DFT-PBEsol run on trigonal HgSbAs in P3m1, Bi_Sb, sublattice concentration 1/9 finished: substitutional energy = 0.05 eV
DFT-PBEsol run on Pd2CuAs in Fm-3m, Ni substituting for Cu, 1 in 8 finished: electronic DOS in a window of about ±0.4 eV centered on the Fermi energy = 0.454 states/eV per atom